DFT results

When Na3LuF6 (space group Ia-3) is calculated with DFT-r2SCAN, the static permittivity is 5.1.

We ran r2SCAN, from the optical spectrum on Rh₃Zn (space group I4/mmm) and found that its plasma energy of the free electrons is 4.49 eV.

When Pb4OSe3 (space group Pmmn) is calculated with r2SCAN+rVV10, the calculated band gap is 1.02 eV.

We ran r2SCAN+rVV10 on epsilon-VO(PO4) (space group Cc) and found that its density is 3.39 g/cm³, its energy above competing phases is 5 meV/atom and its cohesive energy is 5.72 eV/atom.

We ran G0W0@r2SCAN on Li₂ZrTeO₆ (space group R3) and found that its calculated excess of the least direct gap over the band gap by G0W0, before the exciton is 0.36 eV.

When LiNbOF₄ (space group C2) is calculated with DFT-r2SCAN, the density is 3.39 g/cm³, the energy above competing phases is 5 meV/atom and the cohesive energy is 5.32 eV/atom.

We ran DFT-r2SCAN on CuTh₂N₃ (space group Immm) and found that its net moment is 0.00 μB per atom.

When Zn₂SiO₄ (space group R3̄) is calculated with DFT-r2SCAN, the energy of formation is -2.26 eV per atom. As measured, it has a formation enthalpy of -1636.7 kJ/mol (298 K).